DFT results

We ran PBEsol on orthorhombic LaRu$_{2}$CP in Cmcm and found that its formation energy is -0.67 eV per atom.
When Ti2SiSbTe2 in P-4m2 is calculated with HSE06+D3(BJ), the calculated band gap is 0.00 eV.